Computed values

According to HSE06, MgZr2Pt4Zn (R3m) (R3m order with 50% unlike pairs) (remark: doubtful: it includes the strain energy of another functional's geometry) has an energy difference ΔE with respect to the R-3m arrangement having 100% dissimilar-atom pairs of 56.68 meV per atom.